a free-standing (111) film of 5 cation layers cut from polar orthorhombic (Pca21) ZrO2, polar axis c, with 3 H2O taken up on each face and 1 × (H⁺ taken off on the positive face and H⁺ added on the negative face) per 46 Å² cell
functional: r2SCAN+rVV10
remark: not checked against measurements
mean bond length of oxygen with 3 cation neighbours on the positively polarised face: 2.16 Å
mean Bader charge of 3-coordinate oxygen at the positively polarised face: -1.30 e
mean bond length of oxygen with 4 cation neighbours on the positively polarised face: 2.20 Å
mean Bader charge of 4-coordinate oxygen at the positively polarised face: -1.34 e
average cation–OH bond length for 1-fold coordinated OH on the positive polar surface: 2.18 Å
average Bader charge qB of OH attached to 1 cation on the positively polarised face: -0.71 e

a-Ta₂O₅ (4.7 OH/nm²), reaction [C4H9O3P]H* + Ru(EtCp)2 → [C4H9O3P]Ru(EtCp)* + EtCpH (Ru(EtCp)2 = bis(ethylcyclopentadienyl)ruthenium) at a full inhibitor layer of butylphosphonic acid (bound by BuPO3H2 + OH* → PC4H10O3* + H2O; 4.7 per nm²), less one molecule per cell,, 1.27 nm² supercell
functional: optB88-vdW//r2SCAN+rVV10
remark: not checked against measurements; from a constrained structure, not a true saddle; one patch of a glass that a learned potential made; the reference layer relaxed to a lower form; the slab has a lower form
apparent barrier (transition state vs. separated reactants): -0.03 eV
activation barrier from the adsorbed state: 0.99 eV

Al,Gd-codoped polar orthorhombic (Pca2_1) Hf₀.₅Zr₀.₅O₂ with Al on 6.25% and Gd on 6.25% of the cation sites and compensating vacancies on 3.12% of the O sites, zero stress, single Hf₁₄Zr₁₄Al₂Gd₂O₆₂ SQS, single domain, axis 1 ∥ long axis, axis 3 ∥ P (fluorite reference)
functional: PBEsol
remark: not checked against measurements
31 component of the piezoelectric stress tensor e: -0.49 C m⁻²
32 component of the piezoelectric stress tensor e: -1.43 C m⁻²
15 component of the piezoelectric stress tensor e: -0.22 C m⁻²
24 component of the piezoelectric stress tensor e: 1.11 C m⁻²

zinc-blende ZnSe (space group F-43m), vacancy of Se next to interstitial H, charge +1, C2v symmetry, local vibrational mode: the 2nd highest of 3, a bend or wag of H across its bonds to Zn and Zn
functional: r2SCAN
change in harmonic wavenumber upon deuteration at the defect's H site: -221.7 cm^-1
harmonic H/D frequency ratio with the defect's H replaced by D: 1.404

KNbO₃ with the perovskite structure, film orientation (001), biaxial strain -1%, space group Cm (No. 8), pseudocubic frame with a ≤ b
functional: r2SCAN+rVV10
remark: not checked against measurements; functionals give different space groups; the cell is polar, so this may be a frozen ferroelectric's response
polarization estimated from nominal ionic charges: 25.8 μC/cm2

clean TiN(100), full inhibitor layer of acetic acid (bound by AcOH → C2H3O2* + ½ H2), A = 1.78 nm², θ = 5.6 molecules nm⁻²
functional: optB88-vdW//r2SCAN+rVV10
remark: r2SCAN+rVV10 missed its lab check on layers' densities and losses
mean reaction energy per molecule: -2.47 eV
ΔEr of re-attaching the weakest-held molecule: -2.49 eV

Rh(111) under 1.5% of biaxial compression
functional: PBEsol
E_vac − EF: 5.3 eV

WAl12 (space group Im-3)
functional: optB88-vdW//rev-vdW-DF2
harmonic formation enthalpy at 298 K: -0.102 eV/atom

clean (0001) surface of ruthenium, MoCl5 adsorbed on a full inhibitor layer of butanethiol (bound by BuSH → C4H9S* + ½ H2; 5.7 per nm²), 1.57 nm² supercell
functional: rev-vdW-DF2//r2SCAN+rVV10
remark: not checked against measurements; the adsorbed precursor is ionized, so this holds only at about one per cell
adsorption energy for molecular (undissociated) adsorption, negative if favourable: -1.33 eV

O + Mn system (two neutral atoms in free space), zero of energy at infinitely separated atoms, lowest electronic state obtained
functional: scalar-relativistic LDA
remark: not checked against measurements
interatomic potential at 0.4 Å: 825.9 eV
interatomic potential at 0.45 Å: 591.1 eV
interatomic potential at 0.5 Å: 418.0 eV
interatomic potential at 0.6 Å: 210.6 eV
interatomic potential at 0.7 Å: 109.8 eV
interatomic potential at 0.8 Å: 58.99 eV

methylated amorphous SiO2 (a model of SiOCH), with 2.8 Si-CH3 and 1.4 OH per nm², reaction OH* + AcOH → OAc* + H2O (AcOH = acetic acid), 1.45 nm² cell
functional: rev-vdW-DF2//r2SCAN+rVV10
remark: r2SCAN+rVV10 missed its lab check on barriers; one patch of a glass that a learned potential made; the slab may have a lower form
apparent barrier (transition state vs. separated reactants): 0.05 eV

Si substituting for Al at the coincidence interface of RuAl(110) with Si-terminated 3C-SiC(111), Γ = 1/1.64 atoms/nm², 13:20 interface supercell, twisted by 16.1°, SiC lattice strained 0.8% and -1.3%
functional: r2SCAN
remark: this method missed its lab check; an idealized interface, with no sites tried inside the SiC; the host has moments that may be an artifact; includes a transfer of charge that parted faces wouldn't have
Rice-Wang change in work of separation per solute atom, solute on the SiC fracture surface (negative if embrittling): 2.52 eV
change in ideal work of separation per unit area on solute segregation, solute remaining on the SiC surface: 0.25 J m-2

amorphous multicomponent oxide with In, Ga and Zn cations in a mole ratio of 10:1:1, O atom (bonded to 3 In and 1 Zn; 3.29 Å from the defect) at an O vacancy (charge 0; the missing O was bonded to 3 In; nearest metals In at 1.8 Å, In at 1.8 Å, In at 3.0 Å, In at 3.2 Å and In at 3.5 Å)
functional: LAK on r2SCAN geometries
remark: such values missed their lab check; a learned potential made the glass
C_Q(¹⁷O): -2.33 MHz

substrate-free Hf₀.₅Zr₀.₅O₂ film with a thickness of 6 cation layers, cut parallel to the (001) plane of the polar Pca21 crystal, c is the polar axis, cation planes alternate between Hf and Zr, top and bottom surfaces each gain 2 NH₃ per cell (26 Å²), face names follow the as-cut polarization
functional: r2SCAN+rVV10
remark: not checked against measurements; the film left that phase as it relaxed, and what it became depends on the search; rough, as the bare film leaves this phase
average adsorption energy E_ads per NH₃ molecule, referenced to the clean slab (negative if favourable): -1.022 eV

Ru on Pd's site in free-standing monolayer PdSe2 (pentagonal)
functional: rev-vdW-DF2
remark: a lower bound, as the guest's own compounds aren't counted; not checked against measurements
Se-rich formation energy for charge state q = 0, with ruthenium supplied from its hcp metal: 1.65 eV
Pd-rich formation energy for charge state q = 0, with ruthenium supplied from its hcp metal: 2.03 eV

Si-I, substitutional Ni impurity, charge -2, spin 1, about C3v symmetry, nucleus: Si with 4 Si at 2.33 to 2.36 Å, 3.75 Å from the atom with the most spin, mean of 3 alike
functional: HSE06
Voronoi spin population of the atom: 0.018 electrons
Ns↑ − Ns↓ in the atom's PAW sphere: 0.003 electrons
p contribution to the site's PAW-sphere spin magnetisation: 0.008 electrons

bare W(110), surface W atom (bonded to 10 W, and to Br of the adsorbate; level with the adsorbate-free surface's top heavy atom; one of 4 alike) beside reacted HfBr4 (split into Br2Hf (on W) and 2 × Br (on W)), coverage 0.88 per nm²
functional: r2SCAN ΔSCF on r2SCAN+rVV10 geometries
remark: its lab check passed, but had no case like this; other products may be lower
W 4f7/2 XPS peak position on a Fermi-referenced binding-energy scale calibrated with one measured line: 31.19 eV
W 4f7/2 BE shift from the substrate signal: -0.20 eV
W 4f7/2 XPS shift due to initial-state effects, measured from the substrate's own peak: -0.04 eV
final-state component of the W 4f7/2 CLS (referenced to the substrate line): -0.16 eV

step in which adsorbed CCHCHO and adsorbed O react to give adsorbed CCHCO and adsorbed OH on Ir(111)
functional: optB88-vdW//rev-vdW-DF2
remark: the same calculation in rev-vdW-DF2 missed its lab check
activation energy relative to the separately adsorbed reactants: 1.93 eV

AlMe3 adsorbed on fluorinated monoclinic HfO2(-111), with 18.3 F per nm², intact molecule, surface coverage 0.76 nm^-2
functional: RPA+rSE@PBEsol//r2SCAN+rVV10
remark: not checked against measurements; partly dissociated, with a bond stretched by over 18%; counts from the monomer, though the vapour can be largely dimers; the surface is metastable, as it has a lower form; at best metastable, as a reacted form is lower in r2SCAN+rVV10; a bond of the surface opens
electronic adsorption energy ΔE_ads, exothermic negative: -0.85 eV

amorphous multicomponent oxide with In, Ga and Zn cations in a mole ratio of 1:1:2, O atom (bonded to 1 In, 1 Ga and 1 Zn at 1.88 to 2.15 Å), pristine structure from quench run 3
functional: r2SCAN
remark: such values missed their lab check; a learned potential made the glass
C_Q(¹⁷O): 3.90 MHz
asymmetry ηQ of the quadrupole coupling tensor: 0.05

Cu₂O (space group Pn3̄m), H interstitial, at the lowest point of the migration energy curve
functional: r2SCAN
remark: not checked against measurements
lowest principal value of the force dipole tensor at defect charge q = +1, Fermi level at the top of the valence band (positive when it dilates the crystal): 0.3 eV
middle of the three eigenvalues of the elastic dipole P, charge state q = +1, Fermi level pinned at the VBM, P > 0 for expansion: 0.3 eV
elastic dipole tensor, max. principal value (q = +1, EF at VBM, > 0 for expansion): 1.6 eV

Mg-substituted wurtzite ZnO (16.7% cation-site substitution), (0001) film, -1% biaxial strain, one Zn₄₀Mg₈O₄₈ SQS
functional: LDA
remark: not checked against measurements
longitudinal acoustic velocity along c (open circuit): 6.94 km s⁻¹

MgO (space group Fm-3m), Ag on Mg's site, in its lowest form at each charge
functional: DD-r2SCAN
remark: the supercell may bias an open shell's anisotropy; not checked against measurements
minimum dE_f/dε over defect orientations for biaxial tensile strain in the (001) plane, charge state 0: -161 meV/%
largest (most positive or least negative) strain derivative of the formation energy among defect orientations, (001) biaxial tension, q = 0: -35 meV/%
dE_f/dε for uniaxial stress ∥ [110] (ε > 0 in tension, q = 0, min. over orientations): -75 meV/%
highest slope of formation energy vs. tensile strain among defect orientations, uniaxial stress along [110], charge 0: -17 meV/%

fcc Ir(111) / ≈15 Å melt-quenched a-TaN / fcc Ir(111), mean of 3 small samples, listed from the bottom up, close-packed rows parallel, the two leads twinned
functional: r2SCAN + Landauer transport
remark: this method missed its lab check on sharp joins of pure metals; a learned potential made the glass
areal resistance: 7.08 fΩ m²

hexagonal WC (space group P6̄m2), (112̄0) single crystal, transport along [0001], fully diffuse surface scattering (p = 0)
functional: r2SCAN + a Boltzmann size-effect model
remark: not checked against measurements; its bulk resistivity comes from a calculation that missed its lab check
square-wire resistivity at 295 K and 5 nm linewidth: 53.8 μΩ·cm
square-wire resistivity at 295 K and 10 nm linewidth: 34.4 μΩ·cm
square-wire resistivity at 295 K and 20 nm linewidth: 23.8 μΩ·cm

Yb-substituted wurtzite GaN (4.17% cation-site substitution), σ = 0, single SQS configuration, Ga₄₆Yb₂N₄₈
functional: r2SCAN+rVV10
remark: not checked against measurements
longitudinal acoustic velocity along c (open circuit): 7.73 km s⁻¹

yttrium aluminum garnet (Y₃Al₅O₁₂), Na substitutional on Al, 16a site, CN = 6 (O), d_avg = 1.92 Å
functional: r2SCAN with HSE06 band edges + a polaron self-interaction correction
remark: a lower state may be missing; a charge may not be stable; such peaks were too low in GaN
emission maximum assuming radiative electron capture by a center of charge -1: 3.18 eV

gaseous Sn(iPr)(NMe2)3, name: tris(dimethylamido)(isopropyl)tin
functional: ωB97M-V//ωB97X-D3(BJ)
Sn 5p character of the added electron's orbital in the geometry-optimised anion: 33 %
N 2p character of the added electron's orbital in the geometry-optimised anion: 29 %
Sn 5s character of the added electron's orbital in the geometry-optimised anion: 18 %
C 2p character of the added electron's orbital in the geometry-optimised anion: 6 %
H 1s character of the added electron's orbital in the geometry-optimised anion: 5 %
proportion of the additional electron's orbital in the relaxed negative ion not described by the free atoms' occupied shells: 5 %

non-crystalline Si₃N₄ with 4.3 surface NH₂ and 4.3 surface NH per square nanometer, reaction Ru(chd)(CO)3 → Ru(chd)(CO)2* + CO (Ru(chd)(CO)3 = tricarbonyl(1,3-cyclohexadiene)ruthenium) at a full inhibitor layer of acetic acid (bound by AcOH + NH2* → C2H3O2* + NH3; 4.3 per nm²), less one molecule per cell,, A = 1.16 nm², P = 10 Pa
functional: transition-state theory on ωB97M-V//r2SCAN+rVV10
remark: not checked against measurements; its edge-sharing tetrahedra may be unusually reactive; one patch of a glass that a learned potential made; the slab has a lower form; with estimated vibrations
Arrhenius activation energy of the gaseous product's desorption step, 250 °C: 0.24 eV
common logarithm of k_des in s⁻¹ for the volatile product at 250 °C: 11.7

dissociative ionization of gaseous CF₃CF₂CH₃ by electron impact to give rearranged CF₃CF₂CH₂⁺, neutral H and 2 outgoing electrons, parent molecule: 1,1,1,2,2-pentafluoropropane
functional: B2GP-PLYP-D3(BJ)//ωB97X-D3(BJ)
remark: this method's mean absolute error is over its lab check's limit
0 K thermochemical limit for the reaction: 12.53 eV

4H-SiC (space group P6₃mc), C–O complex (C_Si–O_C), 4H polytype, charge 0, Cs symmetry, atom: the defect's O, with 3 Si as neighbours
functional: r2SCAN
Einstein frequency along the stiffest axis (all other atoms fixed): 511 cm^-1
Einstein wavenumber along the intermediate principal axis (all other atoms fixed): 504 cm^-1
single-atom vibrational frequency in the softest direction with all other atoms frozen: 402 cm^-1

added carbon atom in amorphous Ti₄₂Si₈N₅₀, in one simulation cell, at the energetically most favorable site, 1.89, 1.91, 1.93 and 1.94 Å from neighboring Si atoms
functional: r2SCAN
remark: a learned potential made the glass
q_Bader(C): -2.64 e
approx. partial volume V_C: -4.1 Å^3
maximum host-atom displacement d_max (found for silicon): 1.45 Å